DFT results

r2SCAN predicts that CuPS3 (P42/mnm) has a static relative permittivity of 8.4.
r2SCAN predicts that K2NiF4-type Ca2SiO4 (+2.4% uniaxial strain parallel to [110]) has a static relative permittivity of 16.5.
r2SCAN gives ScCuO2 (scandium copper oxide) (P-421m) (remark: doubtful) a static relative permittivity of 30.8.
PBEsol gives ordered Si0.25Ge0.75N (Pm) a static relative permittivity of 10.4.
r2SCAN predicts that Rb2PtSe2 (rubidium platinum selenide) (Immm) has a static relative permittivity of 8.5.
r2SCAN gives SrZn2F6 (strontium zinc fluoride) (P-31m) (-2% uniaxial strain parallel to [1-100]) a static relative permittivity of 7.5.
PBEsol gives LiCdInSe3 (Cm) (+2.4% biaxial strain in the (001) plane, other dimensions held) (remark: doubtful) a static relative permittivity of 10.3.
r2SCAN predicts that ordered In0.5Ga0.5P (Cmmm) (at p = 6 GPa) has a static relative permittivity of 10.7.